Al8MoPt4TaTi2 [Fmm2] | AM05 (remark: doubtful: it includes the strain energy of another functional's geometry) | energy of mixing from TiMoPt2Al4 and TiTaPt2Al4 in the Pmm2 structure: 1.607 meV/atom
GeSSnTe3 [P1] | PET-MAD-S 1.6+D3(BJ) (machine-learned potential) | volume: 32.5 Å³/atom
NiSbSn [R-3m] | PBEsol+DMFT | largest lasting moment of a d shell in the paramagnet: 0.061 μB | largest instantaneous moment of a d shell: 0.959 μB | mass enhancement of the quasiparticles: 1.141
Bi2KMg2Rb [P4mm] | r²SCAN | elastic constant C44: 9.10 GPa | Poisson's ratio (Hill average): 0.239 | longitudinal speed of sound in a polycrystal: 2.859 km/s | transverse speed of sound in a polycrystal: 1.674 km/s | elastic Debye temperature: 169.2 K
Co4Ni [C2/m] | MACE-MPA-0 (machine-learned potential) | volume: 10.9 Å³/atom
Ge4HfTi [C2/m], zirconium at the titanium position (ZrTi), 1 of 6 replaced | HSE06 (remark: doubtful: it includes the strain energy of another functional's geometry) | substitution energy: -0.47 eV
PdAgO3 [Cmmm], S substituting for O (3-fold site), 1 in 18 | r²SCAN | density of states within about 0.4 eV of the Fermi level: 0.365 states/eV per atom
CdHgSSe [P3m1] | SG4 | energy of formation: -0.34 eV/atom